Calculated properties

[PBE] (111) surface of silver at 150 °C: d-band centre = -3.95 eV, lowest exchange energy with the second layer = 0.00 eV, CO adsorption energy = -0.191 eV, M-CO stretch of atop CO = 214 cm⁻¹, CO coverage = 0.00 ML